DFT results

According to r2SCAN+rVV10, Ce3BiTe2 (space group P-3m1) has a volume per atom of 34 A^3/atom.
When Ge0.5Si0.5 (alloy, amorphous) is measured, the optical gap is 1.45 eV (film, hydrogenated a-Si,Ge:H, about 50 at.% Ge, glow discharge, Tauc plot). At the r2SCAN+rVV10 level, zinc-blende Ge₀.₅Si₀.₅ (space group #216) shows a theoretical bandgap of 0.7 eV.